formula & space group & functional & wire grid polariser extinction ratio (ER) at 365 nm [dB] & transmittance of the wire-grid polarizer at 365 nm [%] \\
\hline
Os2TiAl & P63/mmc, No. 194 & Meep, on r2SCAN & 30.4 & 66 \\
Hf2Pt2InAs & I-42d, No. 122 & Meep, on r2SCAN with the gap of HSE06 & 48.6 & 60 \\